Simulation summary

harmonic transition-state theory on optB88-vdW//rev-vdW-DF2 run on dissociation of adsorbed CCHCH2CCCHCHC to adsorbed CCH2CHC and CCHCHC on the Ru(0001) surface with CN preadsorbed at a coverage of 2.0 nm⁻², 1.02 nm² cell (remark: the same calculation in rev-vdW-DF2 missed its lab check on clean surfaces' barriers; close to its periodic image, so may depend on the cell's size) finished: log10 k_f(200 °C) in s⁻¹ = 4.1, log10 k_f(300 °C) in s⁻¹ = 5.7, log10 k_f(400 °C) in s⁻¹ = 6.8, 300 °C reverse rate constant per site at unit coverages, log10(k/s⁻¹) = 1.6
harmonic transition-state theory on rev-vdW-DF2 run on CH2CH(CH2)O* + O* -> CH2CH(CH)O* + OH* on Mo (321) (remark: this method missed its lab check on barriers) finished: log10(k_f/s⁻¹) at 200 °C, per site at unit coverages = -4.8, log10(k_f/s⁻¹) at 300 °C, per site at unit coverages = -1.7, log10(k_f/s⁻¹) at 400 °C, per site at unit coverages = 0.5, 300 °C reverse rate constant per site at unit coverages, log10(k/s⁻¹) = 3.1
harmonic transition-state theory on rev-vdW-DF2 run on bond scission of adsorbed NH2 that gives NH* and H* on rhodium (211) (remark: this method missed its lab check on barriers) finished: log10 k_f(200 °C) in s⁻¹ = 2.0, log10 k_f(300 °C) in s⁻¹ = 4.0, log10 k_f(400 °C) in s⁻¹ = 5.4, 300 °C reverse rate constant per site at unit coverages, log10(k/s⁻¹) = 4.7
harmonic transition-state theory on rev-vdW-DF2 run on surface reaction Me-amd(ads) + H2O(ads) → HMe-amd(ads) + OH(ads) on Ir(111), HMe-amd: N,N'-dimethylacetamidine, Me-amd: N,N'-dimethylacetamidinate (remark: this method missed its lab check on barriers) finished: log10(k_f/s⁻¹) at 200 °C, per site at unit coverages = 6.2, log10(k_f/s⁻¹) at 300 °C, per site at unit coverages = 6.9, log10(k_f/s⁻¹) at 400 °C, per site at unit coverages = 7.4